Computed values

We ran rev-vdW-DF2 on the reaction Ru(Me-amd)* + O* → Ru* + CH3NC(CH3)(O)NCH3* on Ru(10-15) (Me-amd: N,N'-dimethylacetamidinate) (remark: this method puts whole depositions too far uphill) and found that its ΔrE for separately adsorbed species is 1.20 eV.